Computed values

EuFe2Si2 in I4/mmm, (101) surface, 3.6 Å film; r²SCAN (remark: doubtful: it includes the strain energy of another functional's geometry); surface formation energy 1.70 J/m2
AuSrP(100) surface in I$\bar{4}$m2, #119, 6.4 Å thick layer; HSE06 (remark: doubtful: it includes the strain energy of another functional's geometry); surface formation energy 0.96 J/m2
Bi (bismuth) in P6$_3$/mmc, #194, (0001) face, 10.4 Å thick layer; GAM; surface formation energy 0.31 J/m2; vs measured: Bi (phase not stated): mean surface energy = 0.55 J/m² (523 K)
AuMgBa$_2$(11$\bar{2}$0) surface in R3m, #160, 19.0 Å thick layer; HSE06 (remark: doubtful: it includes the strain energy of another functional's geometry); surface formation energy 0.43 J/m2